MACE-MPA-0 (machine-learned potential) gives K4Ag2Au2SeS3 [#44] a formation energy from the elements of -0.66 eV/atom.